| Formula | Symmetry | Method | Average volume per atom [Å^3/atom] |
|---|---|---|---|
| HgZr5N4 | R-3m | revTPSS | 14.1 |
| Ti$_{3}$Ca$_{4}$O$_{10}$ | P2$_{1}$/c | HSE06 | 11.6 |